transition-state theory on ωB97M(2)//PBE0-D3(BJ) predicts that the gas-phase reaction BH2(OSiMe3) → BH + SiMe3(OH) (remark: not checked against measurements; the saddle lies below the separated products) has a log10 of the high-pressure rate constant in s⁻¹ (200 °C) of -37.3, a log10 of the high-pressure rate constant in s⁻¹ (300 °C) of -28.3 and a log10 of the high-pressure rate constant in s⁻¹ (400 °C) of -22.0.

transition-state theory on ωB97M(2)//PBE0-D3(BJ) gives the gas-phase reaction SnMe3(NEtMe) → SnMe3(NHMe) + C2H4 (remark: not checked against measurements) a log10 of the high-pressure rate constant in s⁻¹ (200 °C) of -14.5, a log10 of the high-pressure rate constant in s⁻¹ (300 °C) of -9.6 and a log10 of the high-pressure rate constant in s⁻¹ (400 °C) of -6.1.

transition-state theory on CCSD(T)//PBE0-D3(BJ) gives the gas-phase reaction P(OEt)3 → PH(OEt)2 + MeCHO (remark: not checked against measurements) a log10 of the high-pressure rate constant in s⁻¹ (200 °C) of -17.0, a log10 of the high-pressure rate constant in s⁻¹ (300 °C) of -11.8 and a log10 of the high-pressure rate constant in s⁻¹ (400 °C) of -8.1.

transition-state theory on ωB97M(2)//PBE0-D3(BJ) gives the gas-phase reaction GaMe2(NiPr2) → GaHMe2 + iPrN=CMe2 (remark: not checked against measurements) a log10 of the high-pressure rate constant in s⁻¹ (200 °C) of -2.7, a log10 of the high-pressure rate constant in s⁻¹ (300 °C) of 0.1 and a log10 of the high-pressure rate constant in s⁻¹ (400 °C) of 2.1.

transition-state theory on CCSD(T)//PBE0-D3(BJ) gives the gas-phase reaction Si(OMe)3(OEt) → Si(OH)(OMe)3 + C2H4 (remark: not checked against measurements) a log10 of the high-pressure rate constant in s⁻¹ (200 °C) of -16.2, a log10 of the high-pressure rate constant in s⁻¹ (300 °C) of -11.0 and a log10 of the high-pressure rate constant in s⁻¹ (400 °C) of -7.3.

transition-state theory on ωB97M-V//PBE0-D3(BJ) gives the gas-phase reaction GaEt3 → GaHEt2 + C2H4 (remark: not checked against measurements) a log10 of the high-pressure rate constant in s⁻¹ (200 °C) of -3.5, a log10 of the high-pressure rate constant in s⁻¹ (300 °C) of -0.6 and a log10 of the high-pressure rate constant in s⁻¹ (400 °C) of 1.4.

transition-state theory on r2SCAN-D4//PBE0-D3(BJ) gives the gas-phase reaction Zn(OiPr)2 → Zn(OH)(OiPr) + propene (remark: not checked against measurements) a log10 of the high-pressure rate constant in s⁻¹ (200 °C) of -11.9, a log10 of the high-pressure rate constant in s⁻¹ (300 °C) of -7.3 and a log10 of the high-pressure rate constant in s⁻¹ (400 °C) of -4.1.

transition-state theory on ωB97M(2)//PBE0-D3(BJ) gives the gas-phase reaction Sn(tBu)Cl3 → SnHCl3 + Me2C=CH2 (remark: not checked against measurements) a log10 of the high-pressure rate constant in s⁻¹ (200 °C) of -22.5, a log10 of the high-pressure rate constant in s⁻¹ (300 °C) of -16.2 and a log10 of the high-pressure rate constant in s⁻¹ (400 °C) of -11.8.

transition-state theory on ωB97M-V//PBE0-D3(BJ) gives the gas-phase reaction SiF3(NEt2) → SiF3(NHEt) + C2H4 (remark: not checked against measurements) a log10 of the high-pressure rate constant in s⁻¹ (200 °C) of -21.2, a log10 of the high-pressure rate constant in s⁻¹ (300 °C) of -15.1 and a log10 of the high-pressure rate constant in s⁻¹ (400 °C) of -10.8.

transition-state theory on ωB97M-V//PBE0-D3(BJ) predicts that the gas-phase reaction In(iPr)3 → InH(iPr)2 + propene (remark: not checked against measurements) has a log10 of the high-pressure rate constant in s⁻¹ (200 °C) of -3.7, a log10 of the high-pressure rate constant in s⁻¹ (300 °C) of -0.9 and a log10 of the high-pressure rate constant in s⁻¹ (400 °C) of 1.1.

transition-state theory on ωB97M-V//PBE0-D3(BJ) predicts that the gas-phase reaction SbH2(OiPr) → SbH3 + Me2CO (remark: not checked against measurements) has a log10 of the high-pressure rate constant in s⁻¹ (200 °C) of -11.2, a log10 of the high-pressure rate constant in s⁻¹ (300 °C) of -6.9 and a log10 of the high-pressure rate constant in s⁻¹ (400 °C) of -3.9.

transition-state theory on ωB97M-V//PBE0-D3(BJ) predicts that the gas-phase reaction SnH3(OiPr) → SnH2 + iPrOH (remark: not checked against measurements) has a log10 of the high-pressure rate constant in s⁻¹ (200 °C) of -8.9, a log10 of the high-pressure rate constant in s⁻¹ (300 °C) of -5.0 and a log10 of the high-pressure rate constant in s⁻¹ (400 °C) of -2.3.